Computed values

amorphous In-Ga-Zn oxide (In:Ga:Zn = 3:1:1), O atom (bonded to 1 In, 1 Ga and 1 Zn; 3.06 Å from the defect) at an O vacancy (charge +2; the missing O was bonded to 2 In and 2 Zn; nearest metals Zn at 2.2 Å, Zn at 2.7 Å, In at 2.9 Å, Ga at 3.1 Å and Ga at 3.1 Å) by HSE06 on r2SCAN geometries (remark: such values missed their lab check; a learned potential made the glass) -> C_Q (e²qQ/h) of ¹⁷O 4.92 MHz
amorphous HfO₂ with 6.7×10¹⁴ F atoms/cm², ligand transfer F* + HCl → Cl* + HF, which hands Cl to a top Hf atom (originally bonded to 5 F and 1 O), in-plane supercell area: 1.19 nm2 by transition-state theory on RPBE//r2SCAN+rVV10 (remark: r2SCAN+rVV10 missed its lab check on barriers; a lower path may exist; a more strongly bound state lies off this path; one patch of a glass that a learned potential made; the barrier may be largely the molecule's release from another site; the products lie above the transition state; the surface is metastable, as it has a lower form) -> log10 of the surface reaction rate constant in s⁻¹ at 150 °C, from the adsorbed state 6.2
Bi-substituted 3C-SiC (F-43m, 1.56% of the C sublattice, dopant concentration 7.6×10²⁰ cm⁻³), periodic dopants in charge state q = 0, undoped lattice parameters from r2SCAN, w/o SOC by HSE06 on r2SCAN geometries (remark: not checked against measurements; the valence band edge is ill-defined) -> computed average in-gap impurity band energy relative to the VBM 0.46 eV, computed E_bottom(in-gap impurity band) − EV 0.38 eV, computed high-energy edge of the impurity band in the forbidden gap, measured from the top of the valence band 0.59 eV, degree of filling of the impurity band in the forbidden gap 100 %, Bi-projected weight of the in-gap impurity band 27 %, weight of the in-gap impurity band on the neighbors of Bi 14 %
clean TiN(100), surface N atom (bonded to 5 Ti; level with the surface's top heavy atom; one of 13 alike) by r2SCAN ΔSCF on r2SCAN+rVV10 geometries (remark: its lab check passed, but had no case like this) -> N 1s core-level binding energy (CLBE, Fermi-level reference, aligned to one measured peak) 396.83 eV, N 1s binding energy shift relative to the substrate peak -0.39 eV, N 1s CLS in the initial-state approximation, relative to the substrate peak -0.26 eV, N 1s XPS shift due to final-state effects, measured from the substrate's own peak -0.13 eV
aqueous cleavage of the Si-O bond of Si(OSiH3)F2-OSiH3 (a cluster model of SiO2) by water (helped by NH4⁺), 1 M etchant, 3 more waters treated explicitly, associative channel by B3LYP-D4/C-PCM (remark: this method missed its lab check) -> Gibbs free energy increase at 25 °C between the two points that define the ωB97M-V barrier 58.8 kJ mol⁻¹
underdense amorphous InGaZnO₄ of density 4.75 g/cm³, O atom (bonded to 3 In; 2.96 Å from the defect) at interstitial H (charge -1; as a hydroxyl; nearest metals Zn at 2.3 Å, In at 2.6 Å, In at 2.7 Å, In at 2.8 Å and Ga at 2.9 Å) by r2SCAN (remark: not checked against measurements; a learned potential made the glass; metals trap two of the electrons, and in HSE06 such forms are almost never as stable as charge +1; includes a lasting rearrangement of the glass; without the cell's charged background, about 0.2 eV higher per unit of positive charge; with the core hole its sign may differ) -> initial-state O 1s binding energy relative to the average for oxygen in the defect-free film 0.00 eV, O 1s binding energy shift in the initial-state approximation, relative to the same atom without the defect -0.28 eV
excess nitrogen atom in a-MoN, averaged over cells, excluding ZPE by r2SCAN (remark: not checked against measurements; a most stable site has a host atom moved to another place, and a lower one may have been missed; a learned potential made the glass) -> E_sol (most stable site, per atom, vs. N₂ gas) -0.72 eV
CH₂CC(ads) → CHCC(ads) + H(ads) on the Mo(321) surface by optB88-vdW//rev-vdW-DF2 (remark: not checked against measurements) -> energy of reaction with all species adsorbed separately -0.54 eV
83° asymmetrical (1 0 1̄)//(3̄ 3 2̄) boundary in C11b-structured MoSi₂ by r2SCAN + Landauer transport (remark: this method missed its lab check on pure metals' clean boundaries; sensitive to the cell, as the crystal has few channels) -> ASR (area-specific resistance) 36.6 fΩ m², mean electron reflectivity seen from the (1 0 1̄) grain 82.3 %, mean electron reflectivity seen from the (3̄ 3 2̄) grain 81.1 %, Landauer–Büttiker conductance per unit area 0.02231 ×10¹⁵ S/m²
HfF₄(100) surface, reaction Hf* + F* + CH3SH(g) → Hf(SCH3)* + HF(g) at a top Hf atom (originally bonded to 6 F), in-plane supercell area: 1.52 nm2 by ωB97M-V//r2SCAN+rVV10 (remark: not checked against measurements) -> reaction energy of ligand uptake 0.63 eV
alpha-quartz O₂Si, nearest-neighbor P_Si–Hᵢ pair, charge -1, spin 1/2, about C1 symmetry, nucleus: Si with 4 O at 1.59 to 1.63 Å, 2.97 Å from the atom with the most spin by r2SCAN on HSE06 geometries (remark: this charge is never the stable one) -> spin-up minus spin-down electron count in the atom's Voronoi cell 0.009 electrons
the aqueous cleavage of the Si-Si bond of SiH2F-SiH3 (a cluster model of silicon) by water, 3 further explicit waters, in pure water, associative path by LC-ωPBE-D3(BJ)/SMD//B3LYP-D4 (remark: this method missed its lab check; the change with temperature is unreliable; the vibrations don't confirm a saddle) -> log₁₀(k_TST/s⁻¹) per bond (pure H₂O, 80 °C) -3.8, log₁₀(k_TST/s⁻¹) per bond (pure H₂O, 160 °C) -2.1
orthorhombic (Pca2_1) ZrO₂(001) ferroelectric capacitor with W(110) electrodes at zero bias, 4 cation planes thick, bcc W strained to fit the film, abrupt single-domain model, polarization counted from cubic fluorite, at the interface that the polarization points away from by r2SCAN+rVV10 (remark: not checked against measurements) -> density of atomic contacts across the interface between film-side O and electrode-side W 17.5 per nm², min. contact length (film O to electrode W) 2.03 Å, average O(film)–W(electrode) bond length 2.16 Å, density of atomic contacts across the interface between film-side Zr and electrode-side W 28.8 per nm², min. contact length (film Zr to electrode W) 2.99 Å, average Zr(film)–W(electrode) bond length 3.47 Å
the Σ3 (774)/(558)[1-10] asymmetric tilt grain boundary in bcc Ta by r2SCAN (remark: not checked against measurements; may depend on the cell's size) -> separation work 4.58 J m⁻²
reaction Ru(chd)(CO)3(g) + SiCl4(g) + H2(g) → RuSi(s) + C6H6(g) + 3 CO(g) + 4 HCl(g), chd: 1,3-cyclohexadiene by ωB97M(2) with measured sublimation enthalpies and rev-vdW-DF2's formation energy of the solid (remark: the same calculation in ωB97M-V missed its lab check) -> ΔrH(298 K) 3.76 eV
a-InGaZnO (In:Ga:Zn = 1:1:4), Zn atom (bonded to 4 O; 3.68 Å from the defect) at interstitial H (charge -1; as H on metal; nearest metals Zn at 1.7 Å, In at 1.8 Å, Zn at 2.6 Å, Ga at 3.2 Å and Zn at 3.2 Å) by HSE06 on r2SCAN geometries (remark: such values missed their lab check; a learned potential made the glass; usually not the lowest form at this charge) -> zinc-67 quadrupolar coupling C_Q 12.7 MHz
Si₃₂C₁₆O₄₈H₃₂ supercell representing OSG (SiCOH) with one CH₂ bridge per three oxygen bridges, reaction Si-C + H2O → Si-OH + H-C of one molecule with one Si-C bond, single typical site: bond length 1.87 Å, Si under attack with 2 O and 2 C neighbors, departing C with 2 H and 2 Si neighbors and angles to the bond of 108°, 108° and 120° by transition-state theory on r2SCAN+rVV10 (remark: not checked against measurements; the glass is a bond-switching model; no tunnelling or back reaction) -> log10 of the pre-exponential factor in s⁻¹ at 25 °C, including the zero-point contribution 13.5, log10(k/s⁻¹) at 400 °C, with the molecule already next to the bond -4.5, base-10 logarithm of the per-bond reaction rate in s⁻¹ under equilibrium with the gas phase (p = 1 bar, T = 400 °C) -8.3, log10 of the pre-exponential factor in s⁻¹ at 400 °C, including the zero-point contribution 12.3, log10(k/s⁻¹) at 900 °C, with the molecule already next to the bond 2.3, base-10 logarithm of the per-bond reaction rate in s⁻¹ under equilibrium with the gas phase (p = 1 bar, T = 900 °C) -2.4
polar orthorhombic (Pca21) HfO2 with Sr on 3.12% of the cation sites and compensating vacancies on 1.56% of the O sites, (111) film at +1% biaxial strain, one quasi-random Hf31SrO63 cell by r2SCAN+rVV10 -> mass per unit volume 10.193 g/cm^3, effective frequency of the polar lattice vibrations 296 cm^-1
hydroxylated monoclinic ZrO₂(1̄11) facet bearing 4.5 bridging OH groups per square nanometer, reaction O-H* + butanal → O-(butanal·H)*, 1.33 nm² surface unit cell, gas-phase pressure of 10 Pa by transition-state theory on HSE06-D3(BJ)//r2SCAN+rVV10 (remark: r2SCAN+rVV10 missed its lab check on sticking probabilities; includes a rearrangement of the surface; the product can fall back, so it assumes a further step that takes 1 s) -> log₁₀ of the net reaction rate per surface site (s⁻¹) at 150 °C, side reactions ignored -7.6, log₁₀ of the net reaction rate per surface site (s⁻¹) at 250 °C, side reactions ignored -8.9, log₁₀ of the net reaction rate per surface site (s⁻¹) at 350 °C, side reactions ignored -9.8, log₁₀ of the net reaction rate per surface site (s⁻¹) at 450 °C, side reactions ignored -10.5
wurtzite GaN in P6₃mc, no. 186, Wᵢ center, total magnetic moment 2 μB for q = +2 and 1 μB for q = +1, metastable configuration at q = +1 by r2SCAN (remark: this method missed its lab check) -> (2+/+) CTL above the VBM 2.26 eV, (2+/+) CTL below the CBM 0.10 eV
unimolecular decomposition of AlHBr(g) to AlBr(g) and H(g) by B2GP-PLYP-D3(BJ)//ωB97X-D3(BJ) (remark: not checked against measurements) -> BDE at 0 K 1.48 eV
Cu in Fm3̄m, no. 225, stretched equally in all directions within (110), thickness unconstrained by RPBE -> average biaxial true stress at 0.8% equibiaxial strain 1.68 GPa, average biaxial true stress at 2% equibiaxial strain 4.11 GPa, average biaxial true stress at 4% equibiaxial strain 7.75 GPa, average biaxial true stress at 6% equibiaxial strain 10.8 GPa
layered hexagonal AlN doped with 41.7 cat% Sc, held flat, epitaxially strained to the (0001) plane of the wurtzite phase at -1% biaxial strain, single Al₂₈Sc₂₀N₄₈ SQS by r2SCAN+rVV10 -> mean Al charge state from Bader partitioning, positive for electron loss 2.51 e, mean Sc charge state from Bader partitioning, positive for electron loss 1.85 e, mean N charge state from Bader partitioning, positive for electron loss -2.24 e
gaseous RuH(CO)4, name: tetracarbonylhydridoruthenium by ωB97M-V//ωB97X-D3(BJ) -> ruthenium 4d content of the orbital vacated by vertical electron removal 38 %, carbon 2p content of the orbital vacated by vertical electron removal 26 %, oxygen 2p content of the orbital vacated by vertical electron removal 12 %, carbon 2s content of the orbital vacated by vertical electron removal 12 %, share of the vertical-ionization hole orbital not accounted for by the isolated atoms' occupied shells 7 %, RMS radius of the vertically ionized orbital 1.8 Å